1. SrPbTi2O6 (R3): r2SCAN meta-GGA magnetic moment 0.0 μB/atom
2. Li3NbSe4 (P-43m): r²SCAN+rVV10 magnetic moment 0.0 μB/atom